ZrSi<sub>2</sub>O<sub>6</sub> in C222
functional: DFT-PBEsol
remark: doubtful
directional harmonic mean hole mass ⟨1/m<sub>h</sub>*⟩⁻¹: 1.979 m0

ordered HgBr<sub>0.5</sub>I<sub>0.5</sub> in I4mm, +3% (110) biaxial strain, out-of-plane dimension fixed
functional: DFT-PBEsol
directional harmonic mean hole mass ⟨1/m<sub>h</sub>*⟩⁻¹: 0.718 m0
E(ε) − E(0): 11.43 meV per atom
avg. in-plane stress (+ = tension): 1.693 GPa

SrPbHfTiO6 in Pmm2, -2.4% uniaxial strain along [100]
functional: DFT-PBE
directional harmonic mean hole mass ⟨1/m<sub>h</sub>*⟩⁻¹: 0.512 m0

CdAlGaS4 in I-4, -1% biaxial strain in the (110) plane
functional: mBJ
remark: doubtful
directional harmonic mean hole mass ⟨1/m<sub>h</sub>*⟩⁻¹: 0.753 m0

ZnSn<sub>3</sub>O<sub>4</sub> in P4mm
functional: PBE+D3(BJ)
directional harmonic mean hole mass ⟨1/m<sub>h</sub>*⟩⁻¹: 0.505 m0

VOCl<sub>3</sub> in P4<sub>2</sub>/mnm, pressure: 1.5 GPa
functional: r2SCAN+D3(BJ)
remark: doubtful
directional harmonic mean hole mass ⟨1/m<sub>h</sub>*⟩⁻¹: 1.240 m0

Ruddlesden–Popper Sr3Ti2O7 in I4/mmm, +1% biaxial strain in the (001) plane
functional: AM05
directional harmonic mean hole mass ⟨1/m<sub>h</sub>*⟩⁻¹: 1.415 m0

ordered Ga<sub>0.5</sub>In<sub>0.5</sub>CuO<sub>2</sub> in P2/m
functional: LAK
remark: doubtful
directional harmonic mean hole mass ⟨1/m<sub>h</sub>*⟩⁻¹: 1.272 m0

CaMg<sub>2</sub>PBi in P3m1, +3.6% (11-20) biaxial strain, out-of-plane dimension fixed
functional: WC
remark: doubtful: the gap is so narrow that the bands may be inverted
directional harmonic mean hole mass ⟨1/m<sub>h</sub>*⟩⁻¹: 0.153 m0

W2MoO9 in P-3m1, +2.4% biaxial strain in the (11-20) plane
functional: DFT-PBEsol
remark: doubtful
directional harmonic mean hole mass ⟨1/m<sub>h</sub>*⟩⁻¹: 1.854 m0

ordered HfSn<sub>0.5</sub>Ge<sub>0.5</sub>O<sub>4</sub> in Cmmm, +0.75% equibiaxial strain in (010)
functional: rev-vdW-DF2
directional harmonic mean hole mass ⟨1/m<sub>h</sub>*⟩⁻¹: 1.790 m0

ZrSnSr<sub>2</sub>S<sub>2</sub>O<sub>4</sub> in I4/m
functional: AM05
remark: doubtful
directional harmonic mean hole mass ⟨1/m<sub>h</sub>*⟩⁻¹: 4.726 m0

ordered MgZr<sub>0.5</sub>Ti<sub>0.5</sub>O<sub>3</sub> in P4/mmm
functional: DFT-PBE
remark: doubtful
directional harmonic mean hole mass ⟨1/m<sub>h</sub>*⟩⁻¹: 1.698 m0

ordered Mg<sub>0.6</sub>Cd<sub>0.2</sub>Hg<sub>0.2</sub>S<sub>0.2</sub>Se<sub>0.8</sub> in Pm, +2.4% (001) biaxial strain, out-of-plane dimension fixed
functional: DFT-PBE
directional harmonic mean hole mass ⟨1/m<sub>h</sub>*⟩⁻¹: 0.259 m0

MoSSe in P-6m2, shear strain of +6.75% between the [11-20] and [1-100] directions
functional: GFN1-xTB (tight binding)
remark: doubtful
directional harmonic mean hole mass ⟨1/m<sub>h</sub>*⟩⁻¹: 1.498 m0

ordered Cd<sub>0.5</sub>Zn<sub>0.5</sub>Al<sub>2</sub>O<sub>4</sub> in F-43m
functional: DFT-PBE
remark: doubtful
directional harmonic mean hole mass ⟨1/m<sub>h</sub>*⟩⁻¹: 0.899 m0

GaBNAs in P-6m2
functional: RPBE+D3
directional harmonic mean hole mass ⟨1/m<sub>h</sub>*⟩⁻¹: 0.181 m0

InBiLa<sub>2</sub>O<sub>6</sub> in P-6m2
functional: RPBE
directional harmonic mean hole mass ⟨1/m<sub>h</sub>*⟩⁻¹: 1.198 m0

AlB3N3As in Imm2, on the lattice of AlB3N3P
functional: rev-vdW-DF2
directional harmonic mean hole mass ⟨1/m<sub>h</sub>*⟩⁻¹: 0.517 m0

NZP-type Ti<sub>4</sub>CaP<sub>6</sub>O<sub>24</sub>
functional: DFT-PBEsol
remark: doubtful
directional harmonic mean hole mass ⟨1/m<sub>h</sub>*⟩⁻¹: 6.293 m0

ordered Ge<sub>0.5</sub>Si<sub>2.5</sub>N<sub>4</sub> in Pm, shear strain of +2.25% between the [010] and [001] directions
functional: DFT (LDA)
directional harmonic mean hole mass ⟨1/m<sub>h</sub>*⟩⁻¹: 1.025 m0

AlGa<sub>2</sub>SbAs<sub>2</sub> in Cm, -1% equibiaxial strain in (001)
functional: SCAN
directional harmonic mean hole mass ⟨1/m<sub>h</sub>*⟩⁻¹: 0.125 m0

ordered ZnSe<sub>0.5</sub>Te<sub>0.5</sub> in P3m1
functional: DFT-PBEsol
directional harmonic mean hole mass ⟨1/m<sub>h</sub>*⟩⁻¹: 0.227 m0

TiFe<sub>2</sub>O<sub>5</sub> in Cmc2<sub>1</sub>, uniaxially strained by +3% along [100], zero transverse strain
functional: DFT-PBE
directional harmonic mean hole mass ⟨1/m<sub>h</sub>*⟩⁻¹: 1.507 m0
maximum site-projected spin moment: 3.887 μ_B
axial stress under uniaxial loading (tensile positive): 6.928 GPa

Ga<sub>3</sub>CaSr<sub>2</sub>Si<sub>3</sub>H<sub>3</sub> in R3
functional: DFT-PBE
directional harmonic mean hole mass ⟨1/m<sub>h</sub>*⟩⁻¹: 0.434 m0

ordered AlSe<sub>0.625</sub>S<sub>0.375</sub> in Pm, +2.4% (001) biaxial strain, out-of-plane dimension fixed
functional: PBE+D3(BJ)
directional harmonic mean hole mass ⟨1/m<sub>h</sub>*⟩⁻¹: 0.504 m0
E(ε) − E(0): 9.975 meV per atom
avg. in-plane stress (+ = tension): 2.702 GPa

KCuH2O2 in C2, at 2.5 GPa
functional: PW91
remark: doubtful
directional harmonic mean hole mass ⟨1/m<sub>h</sub>*⟩⁻¹: 5.091 m0

In2GeSiO7 in Cm, +3.6% biaxial strain in the (001) plane
functional: DFT (r2SCAN)
remark: doubtful
directional harmonic mean hole mass ⟨1/m<sub>h</sub>*⟩⁻¹: 1.667 m0

AlSc<sub>2</sub>Ga<sub>3</sub>PN<sub>5</sub> in P3
functional: DFT (LDA)
directional harmonic mean hole mass ⟨1/m<sub>h</sub>*⟩⁻¹: 0.580 m0

ordered AlP<sub>0.125</sub>As<sub>0.875</sub> in Pm
functional: MS2
directional harmonic mean hole mass ⟨1/m<sub>h</sub>*⟩⁻¹: 0.290 m0

Ti3SiO8 in C2/m
functional: DFT-PBEsol
directional harmonic mean hole mass ⟨1/m<sub>h</sub>*⟩⁻¹: 2.168 m0

alpha-AgSbS<sub>2</sub> in C2/c, +0.75% [001] uniaxial strain
functional: DFT (r2SCAN)
directional harmonic mean hole mass ⟨1/m<sub>h</sub>*⟩⁻¹: 1.019 m0
E(ε) − E(0): 0.134 meV per atom
axial stress under uniaxial loading (tensile positive): 0.256 GPa